Computed values

[r²SCAN+rVV10] YAgMo2O8 (P-3m1) (remark: doubtful): mean electron mass = 2.07 m_e
[vdW-DF-cx] Rb4F3Br (Pmmm), on the lattice of Cs4F3Br: mean electron mass = 0.48 m_e